r2SCAN on HSE06 geometries run on wurtzite GaN (space group P63mc), Fe on Ga's site next to In on Ga's site, charge +1, spin 2, about Cs symmetry, nucleus: Ga with 4 N at 1.93 to 1.96 Å, 3.24 Å from the atom with the most spin, mean of 2 alike (remark: the isotropic part lacks core polarization; in a test radical the isotropic part was over 25% off the all-electron value) finished: Fermi contact term for ⁶⁹Ga = 12.5 MHz, axial hyperfine coupling constant b of ⁶⁹Ga (with A∥ = a + 2b) = 2.03 MHz